Simulation summary

amorphous Ga-Zn mixed oxide with a molar Ga-to-Zn ratio of 5:1, Ga atom (bonded to 4 O; 3.43 Å from the defect) at interstitial H (charge -1; as a hydroxyl; nearest metals Ga at 2.5 Å, Zn at 2.5 Å, Ga at 2.6 Å, Ga at 2.7 Å and Ga at 2.9 Å) by r²SCAN (remark: such values missed their lab check; a learned potential made the glass; metals trap two of the electrons) → ⁷¹Ga QCC (C_Q) -8.8 MHz, quadrupolar asymmetry 0.87
amorphous In-Ga mixed oxide with a molar In-to-Ga ratio of 1:2, Ga atom (with a share of the trapped electrons; neighbours O at 1.83, 1.90 and 1.96 Å; nearest metal Ga at 2.41 Å; 2.01 Å from the defect) at an O vacancy (charge 0; the missing O was bonded to 3 Ga; nearest metals Ga at 1.6 Å, Ga at 2.0 Å, Ga at 2.1 Å, In at 3.3 Å and Ga at 3.4 Å) by r²SCAN (remark: such values missed their lab check; a learned potential made the glass; includes a lasting rearrangement of the glass) → ⁷¹Ga QCC (C_Q) -30.2 MHz, quadrupolar asymmetry 0.29
Ga$_{2}$O$_{3}$ in the amorphous state, Ga atom (bonded to 5 O; 3.86 Å from the defect) at interstitial H (charge -1; as H on metal; nearest metals Ga at 1.6 Å, Ga at 2.0 Å, Ga at 2.7 Å, Ga at 2.9 Å and Ga at 2.9 Å) by r²SCAN (remark: such values missed their lab check; a learned potential made the glass; usually not the lowest form at this charge) → ⁷¹Ga QCC (C_Q) -16.8 MHz, quadrupolar asymmetry 0.59
amorphous In-Ga oxide (In:Ga = 1:5), Ga atom (bonded to 4 O; 2.54 Å from the defect) at an O vacancy holding one H (charge -1; as H on metal; the missing O was bonded to 1 In and 2 Ga; nearest metals Ga at 1.4 Å, Ga at 1.6 Å, In at 2.4 Å, Ga at 2.8 Å and Ga at 3.4 Å) by r²SCAN (remark: such values missed their lab check; a learned potential made the glass; metals trap two of the electrons, and in HSE06 such forms are almost never as stable as charge +1) → ⁷¹Ga QCC (C_Q) 21.7 MHz, quadrupolar asymmetry 0.85
amorphous Ga-Zn mixed oxide with a molar Ga-to-Zn ratio of 2:1, Ga atom (bonded to 4 O at 1.81 to 1.86 Å) (the lower in coupling of 2 such), defect-free, quenched sample 5 by r2SCAN with semicore states (remark: such values missed their lab check; a learned potential made the glass) → ⁷¹Ga QCC (C_Q) -18.0 MHz
amorphous Ga-Zn mixed oxide with a molar Ga-to-Zn ratio of 1:5, Ga atom (bonded to 4 O; 2.63 Å from the defect) at an O vacancy (charge 0; the missing O was bonded to 1 Ga and 3 Zn; nearest metals Zn at 1.5 Å, Zn at 1.6 Å, Zn at 1.6 Å, Ga at 2.6 Å and Zn at 3.2 Å) by LAK on r2SCAN geometries (remark: such values missed their lab check; a learned potential made the glass) → ⁷¹Ga QCC (C_Q) -18.5 MHz
non-crystalline In–Ga–Zn oxide with [In]:[Ga]:[Zn] = 2:3:1, Ga atom (bonded to 4 O; 3.82 Å from the defect) at an O vacancy (charge 0; the missing O was bonded to 2 Ga and 1 Zn; nearest metals Ga at 1.6 Å, Ga at 1.7 Å, Zn at 2.7 Å, Ga at 3.4 Å and Zn at 3.5 Å) by LAK on r2SCAN geometries (remark: such values missed their lab check; a learned potential made the glass) → ⁷¹Ga QCC (C_Q) 12.3 MHz
non-crystalline In–Ga–Zn oxide with [In]:[Ga]:[Zn] = 1:4:1, Ga atom (bonded to 4 O; 2.46 Å from the defect) at interstitial H (charge +1; as a hydroxyl; nearest metals Zn at 2.4 Å, Ga at 2.5 Å, Ga at 2.5 Å, In at 2.7 Å and In at 2.8 Å) by LAK on r2SCAN geometries (remark: such values missed their lab check; a learned potential made the glass) → ⁷¹Ga QCC (C_Q) 26.6 MHz
amorphous In-Ga mixed oxide with a molar In-to-Ga ratio of 1:1, Ga atom (bonded to 5 O at 1.89 to 2.15 Å), defect-free, quenched sample 8 by r2SCAN with semicore states (remark: such values missed their lab check; a learned potential made the glass; the sign means little, as η is near 1) → ⁷¹Ga QCC (C_Q) 16.9 MHz
non-crystalline In–Ga–Zn oxide with [In]:[Ga]:[Zn] = 2:1:3, Ga atom (bonded to 4 O at 1.85 to 1.89 Å), defect-free, quenched sample 3 by r2SCAN with semicore states (remark: such values missed their lab check; a learned potential made the glass) → ⁷¹Ga QCC (C_Q) -17.9 MHz
amorphous In-Ga mixed oxide with a molar In-to-Ga ratio of 2:1, Ga atom (bonded to 4 O; 3.94 Å from the defect) at an O vacancy (charge +2; the missing O was bonded to 3 In; nearest metals In at 2.3 Å, In at 2.6 Å, Ga at 2.9 Å, In at 3.3 Å and Ga at 3.4 Å) by LAK on r2SCAN geometries (remark: such values missed their lab check; a learned potential made the glass) → ⁷¹Ga QCC (C_Q) -17.3 MHz
non-crystalline In–Ga–Zn oxide with [In]:[Ga]:[Zn] = 3:2:1, Ga atom (neighbours O at 1.83, 1.88 and 1.89 Å; H at 1.64 Å; nearest metal In at 3.08 Å; 1.64 Å from the defect) at an O vacancy holding two H (charge +2; as one H on metal and a hydroxyl; the missing O was bonded to 2 In and 2 Ga; nearest metals Ga at 1.7 Å, In at 2.3 Å, In at 2.4 Å, Ga at 2.6 Å and In at 3.5 Å) by LAK on r2SCAN geometries (remark: such values missed their lab check; a learned potential made the glass) → ⁷¹Ga QCC (C_Q) -18.0 MHz, quadrupolar asymmetry 0.61
amorphous Ga-Zn oxide (Ga:Zn = 1:1), Ga atom (bonded to 4 O at 1.84 to 1.94 Å), defect-free, quenched sample 7 by LAK on r2SCAN geometries (remark: such values missed their lab check; a learned potential made the glass) → ⁷¹Ga QCC (C_Q) 24.6 MHz